DFT results

Within r2SCAN+rVV10, the (101) Sc3InS surface [Pnma, no. 62] is found to have a surface energy per unit area of 1.3 J m⁻².
the (33-1) Hg2ZnSe3 surface [Cc, no. 9] was studied in r2SCAN+rVV10, where its surface energy per unit area equals 0.4 J m⁻².
The (11-22) surface of Zr5Sb3Se [P63/mcm] was studied in DFT-r2SCAN, where its surface energy per unit area equals 0.9 J m⁻².
the (001) Co8PdGe8Te7 surface [P1, no. 1] (non-spin-polarized) was studied in DFT-r2SCAN, where its surface energy per unit area equals 0.6 J m⁻².
Within DFT-r2SCAN, the (111) W31Zn surface [Fm-3m, no. 225] is found to have a surface energy per unit area of 3.6 J m⁻².
Within DFT-r2SCAN, the (210) In4SnS4 surface [Pa-3, no. 205] is found to have a surface energy per unit area of 0.6 J m⁻².
The (103) surface of NiCdIn4 [I4/mcm] (no spin) was studied in DFT-r2SCAN (remark: perhaps lowered by a distortion), where its surface energy per unit area equals 0.6 J m⁻².
the (110) AcSn5 surface [Immm, no. 71] was studied in DFT-r2SCAN (remark: perhaps lowered by a distortion), where its surface energy per unit area equals 0.6 J m⁻².
the (311) face-centered cubic Pr surface was studied in DFT-r2SCAN, where its surface energy per unit area equals 0.9 J m⁻².
Within r2SCAN+rVV10, the (103) surface of CdInBr3 [Pnma] is found to have a surface energy per unit area of 0.2 J m⁻².
Within r2SCAN+rVV10, the (211) surface of Ti3Zn2N [P4132] is found to have a surface energy per unit area of 2.4 J m⁻².
the (12-1) LaBi15O24 surface [P1, no. 1] was studied in DFT-r2SCAN, where its surface energy per unit area equals 0.2 J m⁻².